Simulation summary

cubic magnesia (Fm-3m, cubic), C_O center, minimum-energy configuration at every charge state / r2SCAN meta-GGA (remark: not checked against measurements) / triply degenerate eigenvalue of the elastic dipole tensor (q = -2, E_F = E_v, > 0 for dilatation of the crystal) 16.2 eV
Cu (Fm-3m), Fe on Cu's site / DFT (PBEsol) (remark: this method missed its lab check) / isotropic elastic dipole (positive for lattice expansion) 0.5 eV
diamond cubic Si (Fd-3m), interstitial Nb, in its lowest form at each charge / HSE06 hybrid DFT / triply degenerate eigenvalue of the elastic dipole tensor (q = -1, E_F = E_v, > 0 for dilatation of the crystal) 2.8 eV
face-centered cubic gold, Ru_Au center / RPBE (remark: the same calculation in PBEsol missed its lab check) / isotropic elastic dipole (positive for lattice expansion) -3.4 eV
Mo (Im-3m), vacancy of Mo / r2SCAN meta-GGA (remark: the same calculation in PBEsol missed its lab check) / isotropic elastic dipole (positive for lattice expansion) -10.1 eV
B2 NiAl (Pm-3m), vanadium (V, which isn't a vacancy) on Ni's site / r2SCAN meta-GGA (remark: not checked against measurements) / isotropic elastic dipole (positive for lattice expansion) 7.3 eV
zinc-blende Si₀.₅Ge₀.₅, Ga_Si center, ordered alloy, lowest-energy configuration for each charge state / r2SCAN meta-GGA (remark: not checked against measurements) / triply degenerate eigenvalue of the elastic dipole tensor (q = -1, E_F = E_v, > 0 for dilatation of the crystal) 1.6 eV